Computed values

Within r2SCAN shifted to the HSE06 gap, RbSm2CuS4 (No. 63) is found to have a long-wavelength index of refraction of 2.37, a high-frequency dielectric constant of 5.62, an optical constant n at 589 nm of 2.54, a birefringence Δn at long wavelengths of 0.139, a birefringence at 589 nm of 0.187 and a photon energy hν at the 1 per micron onset of direct absorption of 3.13 eV.
Sr2CmNbO6 (No. 14) was studied in r2SCAN meta-GGA, where its M_tot equals 0.00 μB per formula unit.
Sc5Pt4Si6 (No. 71) was studied in r2SCAN meta-GGA, where its average interband contribution to Im(ε) in the 800–2500 nm range equals 22.
Ni4RhGa5 (P4/mmm) was studied in r2SCAN meta-GGA, where its free-carrier plasma frequency equals 5.76 eV, its root-mean-square Fermi velocity equals 6.38 ×10⁵ m/s, its λ × ρ_0 equals 9.73 ×10⁻¹⁶ Ω m², its smallest principal plasma frequency equals 5.22 eV, its largest principal plasma frequency equals 6.01 eV and its ρ_0λ along the best axis equals 9.01 ×10⁻¹⁶ Ω m².
Within r2SCAN meta-GGA, MgNi3Al9 (No. 12) is found to have a density of states at the Fermi level of 0.26 per eV per atom.
Within r2SCAN+rVV10, KSnSe3 (No. 2) is found to have a Bader partial charge averaged over K sites of 0.84 e, a Bader partial charge averaged over Sn sites of 1.33 e and a Bader partial charge averaged over Se sites of -0.72 e.
Na3AcS3 (No. 148) was studied in r2SCAN+rVV10, where its occupation n_6d per Ac atom equals 1.8, its occupation n_5f per Ac atom equals 0.5, its band center ε_5f − E_VBM of occupied Ac states equals -1.53 eV, its occupation n_3p per S atom equals 5.0 and its band center ε_3p − E_VBM of occupied S states equals -0.81 eV.
Ni2CoV3(PO4)6 (P1) was studied in r2SCAN+U, where its Pugh's ductility index (B/G) equals 2.50, its v_l equals 7.95 km s⁻¹, its sound velocity v_T (shear mode) equals 4.06 km s⁻¹, its Debye velocity equals 4.55 km s⁻¹, its θ_D equals 596 K and its lower limit of lattice thermal conductivity equals 1.7 W/m·K.
CsRbAs2P (No. 69) was studied in r2SCAN+rVV10, where its CBM effective mass equals 0.64 m₀.
HfCu12 (No. 139) was studied in r2SCAN meta-GGA, where its interband imaginary permittivity ε″ at 3 eV equals 11 and its interband imaginary permittivity ε″ at 5 eV equals 4.5.
CaYPdZn (No. 38) was studied in r2SCAN meta-GGA, where its nearest-neighbour bond length d(Pd–Zn) equals 2.67 Å, its nearest-neighbour bond length d(Y–Pd) equals 2.99 Å and its nearest-neighbour bond length d(Ca–Zn) equals 3.03 Å.
Within r2SCAN+rVV10, C7H3Li2NO4 (C2/c) is found to have a volume of 10.4 A^3/atom.